DFT results

Calculations on substitutional bromine on the nitrogen site in monoclinic Al7ScN8 (Cm) (alloy with ordered site occupancy, 2a crystallographic site with 4 adjacent aluminum atoms, 1.94 Å away on average) with hybrid DFT (HSE06) (remark: a charge may not be stable) yield a lowest stable charge of -1 e.

Calculations on substitutional tantalum on the carbon site in orthorhombic Si2CN4 (Aea2) with DD-RSH-CAM (remark: the carriers may be the host's own; a charge may not be stable; a further charge may be stable; this method missed its lab check) yield a lowest stable charge of -5 e.

With r2SCAN with HSE06 band edges, we obtain for interstitial Cr in Zn4SeS3 (P-43m) (an ordered alloy) (remark: a lower state may be missing) a lowest stable charge of 0.00 e.

With r2SCAN+rVV10 with HSE06 band edges, we obtain for substitutional sodium on the hafnium site in CdI2-type HfS2 (remark: a further charge may be stable) a lowest stable charge of -3 e.

With DD-RSH-CAM, we obtain for silver in an interstitial position in B20 RuSi (remark: a lower state may be missing; this method missed its lab check) a lowest stable charge of -1 e.

Calculations on tantalum in an interstitial position in monoclinic Al7BN8 (Cm) (ordered phase of the alloy) with DD-RSH-CAM (remark: a lower state may be missing; the carriers may be the host's own; a charge may not be stable; this method missed its lab check) yield a lowest stable charge of -2 e.

Calculations on chromium in an interstitial position in tetragonal ZnMgSe2 (P-4m2) (ordered phase of the alloy) with r2SCAN+rVV10 with HSE06 band edges (remark: a lower state may be missing; a further charge may be stable) yield a lowest stable charge of 0.00 e.

With DD-RSH-CAM, we obtain for arsenic in an interstitial position in hafnon (HfSiO4) (remark: a lower state may be missing; the carriers may be the host's own; a charge may not be stable; a further charge may be stable; this method missed its lab check) a lowest stable charge of -5 e.

Calculations on substitutional germanium on the zinc site in zinc-blende ZnS (F-43m) with DD-RSH-CAM (remark: a charge may not be stable) yield a lowest stable charge of -1 e.

With r2SCAN+rVV10 with HSE06 band edges, we obtain for substitutional gold on the molybdenum site in alpha-MoO3 (remark: a charge may not be stable; the carriers may be the host's own) a lowest stable charge of -5 e.

Calculations on substitutional palladium on the antimony site in monoclinic BiSbTe3 (P2/m) (ordered phase of the alloy) with r2SCAN+rVV10 with HSE06 band edges (remark: a charge may not be stable; this method missed its lab check) yield a lowest stable charge of -3 e.

Calculations on substitutional scandium on the arsenic site in monoclinic As2Se3 (P21/c) (4e Wyckoff site, 3 Se neighbours, mean distance 2.42 Å) with r2SCAN+rVV10 with HSE06 band edges (remark: a further charge may be stable) yield a lowest stable charge of -1 e.

Calculations on substitutional cobalt on the titanium site in anatase TiO2 with DD-RSH-CAM (remark: a charge may not be stable; a further charge may be stable; this method missed its lab check) yield a lowest stable charge of -3 e.

Calculations on substitutional carbon on the lanthanum site in rhombohedral AlLaO3 (R-3c) with hybrid DFT (HSE06) (remark: a charge may not be stable; this method missed its lab check) yield a lowest stable charge of -3 e.

With hybrid DFT (HSE06), we obtain for substitutional rhodium on the gallium site in GaSb-I a lowest stable charge of -1 e.

With DD-RSH-CAM, we obtain for substitutional tantalum on the aluminum site in cubic AlGa7As8 (F-43m) (ordered phase of the alloy) a lowest stable charge of 0.00 e.

With DD-RSH-CAM, we obtain for substitutional niobium on the silicon site in beta-Si3N4 (remark: the carriers may be the host's own; a charge may not be stable; a further charge may be stable; this method missed its lab check) a lowest stable charge of -5 e.

Calculations on substitutional gadolinium on the tin site in inverse spinel SnZn2O4 (P4122) with DD-RSH-CAM (remark: this method missed its lab check) yield a lowest stable charge of -1 e.

Calculations on substitutional gold on the aluminum site in monoclinic Al3YN4 (Cm) (alloy with ordered site occupancy, 2a crystallographic site with 4 adjacent nitrogen atoms, 1.96 Å away on average) with hybrid DFT (HSE06) (remark: a further charge may be stable) yield a lowest stable charge of -2 e.

With DD-RSH-CAM, we obtain for substitutional nickel on the yttrium site in Al5Y3O12 garnet (remark: a further charge may be stable; this method missed its lab check) a lowest stable charge of -2 e.

Calculations on substitutional cadmium on the barium site in tetragonal TiBaO3 (P4mm) with DD-RSH-CAM (remark: the perfect host is probably unstable at 0 K) yield a lowest stable charge of 0.00 e.

Calculations on substitutional ruthenium on the silicon site in zircon (ZrSiO4) with hybrid DFT (HSE06) (remark: a charge may not be stable; a further charge may be stable; the carriers may be the host's own) yield a lowest stable charge of -4 e.

Calculations on substitutional silver on the indium site in cubic AlIn3As4 (P-43m) (ordered phase of the alloy) with hybrid DFT (HSE06) (remark: a charge may not be stable) yield a lowest stable charge of -2 e.

With r2SCAN with HSE06 band edges, we obtain for molybdenum in an interstitial position in cubic Al3InAs4 (P-43m) (ordered phase of the alloy) (remark: a lower state may be missing; a further charge may be stable) a lowest stable charge of 0.00 e.